Formula, Case, Theory, Remark, Result
an In vacancy near the interface of HfO2 on In-terminated InAs(001), "3.5 Å into the InAs from interface 2, the lower cation-terminated (001) face of InAs against HfO2, at a site bonded to 4 As", DFT (r2SCAN), one site in one model; a nearby site is lower; a lower state of another sort isn't counted; not converged with the cell's size; the same calculation in HSE06 missed its lab check, effective Hubbard correlation energy U of the defect at charge -2 -0.31 eV
aqueous Si–N bond cleavage by F⁻ at a Si(OH)-NH corner site of the Si4(NH)6 cage model of silicon nitride (other corners H-terminated), "3 added explicit waters, c(etchant) = 1 mol/L, along the associative path", ωB97M-V/C-PCM//B3LYP-D4, this method missed its lab check; ωB97M-V's Si-N barriers are far below those from measured etch rates, log10 of the pseudo-first-order Eyring rate constant per bond in s⁻¹ at 25 °C and 1 mol/L etchant 3.0